First-principles data

NaRhCl6 (R-3) by r2SCAN (remark: doubtful: the cells may be in different spin or electronic states, so their differences needn't come from the stated change) → density of states within about 0.2 eV of the Fermi energy 0.959 states/eV per atom
Cd5BeS3Te3 (Cm), -3.6% biaxial strain in the (001) plane by r2SCAN → theoretical minimum direct band gap 1.096 eV
LaAu (Pm-3m, cubic) by PBEsol → theoretical Eg 0.00 eV
Cs2KYBr6 (Fm-3m) by r2SCAN (remark: doubtful) → electron effective mass 1.28 m_0
Ca2PN3 (Cmce, orthorhombic) by HSE06 → theoretical minimum direct band gap 3.924 eV, median optical transition energy E_med 9.174 eV
Ni2Pd2Au3In2 (P-1, triclinic), P-1 order with 43% unlike pairs by HSEsol+SOC → density of states within about 0.4 eV of the Fermi energy 0.294 states/eV per atom
ordered Hf0.8Zr0.2Se2, atomically thin sheet by HISS+SOC → ionization potential 6.31 eV
NiCu4Ag2In2 (C2/m, monoclinic) by HSE06 → density of states within about 0.2 eV of the Fermi energy 0.269 states/eV per atom